Simulation summary

Crystal, Case, Theory, Remark, Oxygen-17 quadrupolar coupling C_Q [MHz], EFG asymmetry parameter η
amorphous InGaZnO4 (a-InGaZnO4), "O atom (of a hydroxyl; neighbours Zn at 2.04 Å (which has 5 O), Ga at 2.17 Å (6 O), In at 2.32 Å (6 O); H at 0.986 Å; 0.99 Å from the defect) at interstitial H (charge +1; as a hydroxyl; nearest metals Zn at 2.2 Å, In at 2.6 Å, Ga at 2.7 Å, In at 2.8 Å and Ga at 2.9 Å)", HSE06 on r2SCAN geometries, such values missed their lab check; a learned potential made the glass, -4.91, 0.53